DFT results

| crystal | space group | case | theory | ΔE_f [eV] |
|---|---|---|---|---|
| SnSiGe2 | Pm | neutral Sn vacancy (site 1 of 3), 24-atom cell, from the pure elements | PBE | 1.99 |